DFT results

Within PBEsol ΔSCF on r2SCAN+rVV10 geometries, a C atom (in C12H33HfN4; bonded to 3 H and N; C-N 1.44 Å; one of 3 alike) of reacted Hf(NEtMe)4 (turned into C12H33HfN4 (with H from the slab, on O)) on a-SiO2 (4.1 OH/nm²) (coverage 0.69 per nm²) (remark: its lab check passed, but had no case like this; one small patch, and a learned potential made the glass; the surface is metastable, as it has a lower form; other products may be lower) is found to have an EB(C 1s) (adsorbate-free surface E_vac = 0, calibrated to one experimental line) of 289.98 eV.